First-principles data

compound, symmetry, system, functional, result
In2Ga3AlN6, P3m1, "neutral Al-on-In antisite (site 1 of 2), 36-atom cell", DFT (PBE), mean outward shift of the defect site's first shell of neighbours -0.213 Å; largest shift of a host atom 0.249 Å
Al2NP, "R3m, No. 160", "(11-20) surface plane, t_film = 6.9 Å", DFT (PBEsol), surface energy 0.58 J/m2
PdAu7, "Fm-3m, No. 225", -, SevenNet-l3i5 (machine-learned potential), bulk modulus 151 GPa
ordered Sc0.5In0.5N, -, "(100) slab, approximately 10 Å thick, {110} in cubic notation", DFT (PBEsol), lattice constant a 3.231 Å; lattice constant b 9.109 Å; mean distance to the nearest neighbour 2.178 Å; height between the outermost atoms 8.081 Å
Hf3TaTi4Si8, Pm, "neutral Hf-on-Ti antisite (site 3 of 4), 32-atom cell", LAK, density of states within about 0.4 eV of the Fermi level 0.346 states/eV per atom
ordered Ga0.5Al0.5P, "R3m, No. 160", "Ga(P)⁰ defect (next to 1 Al and 3 Ga), 28 atoms per supercell", DFT (PBE), mean outward shift of the defect site's first shell of neighbours 0.091 Å; largest shift of a host atom 0.141 Å
ZnI2, "P42/nmc, No. 137", "two-dimensional (2D) nanosheet, 3 monolayers", rVV10, electron affinity 3.86 eV
KCrAs2S7, "C2, No. 5", -, DFT (PBEsol), theoretical band gap 0.46 eV